Crystal	Case	Method	Remark	Intrinsic activation energy of the surface step, from the adsorbed reactant [eV]	Reverse activation energy relative to the separately adsorbed products [eV]	Change in transition-state energy from the clean surface, with both energies relative to the gas [eV]
BH decomposition (BH* → B* + H*) over O-modified Mo(110) with 8.0 O adatoms per nm²	supercell area of 1.12 nm²	optB88-vdW//rev-vdW-DF2	the same calculation in rev-vdW-DF2 missed its lab check on clean surfaces' barriers; the barrier may be too high, as the path starts above the reactants' lowest state	0.65	0.45	0.64